First-principles data

InGaZnO₄ (amorphous, low density, 4.75 g/cm³), In atom (bonded to 5 O; 2.72 Å from the defect) at interstitial H (charge -1; as a hydroxyl; nearest metals Zn at 2.3 Å, In at 2.6 Å, In at 2.7 Å, In at 2.8 Å and Ga at 2.9 Å) by r2SCAN (remark: not checked against measurements; a learned potential made the glass; metals trap two of the electrons, and in HSE06 such forms are almost never as stable as charge +1; includes a lasting rearrangement of the glass; without the cell's charged background, about 0.2 eV higher per unit of positive charge; with the core hole its sign may differ) -> initial-state In 1s core-level shift (CLS) from the mean In binding energy in the defect-free film 0.63 eV, In 1s BE shift (initial state only, same atom, defective minus pristine) 0.18 eV